{"compound": "bare, unpassivated NiSi(010) (space group No. 62, Pnma setting, b shortest)", "system": "surface Ni atom (bonded to 3 Si, and to N of the adsorbate; level with the adsorbate-free surface's top heavy atom) beside intact adsorbed NO, θ = 0.89 nm⁻²", "method": "RPBE ΔSCF on r²SCAN+rVV10 geometries", "remark": "its lab check passed, but had no case like this; the thin slab distorts; the surface is metastable, as it has a lower form; at best metastable, as a reacted form is lower", "Ni 2p3/2 binding energy shift relative to the substrate peak [eV]": -1.00}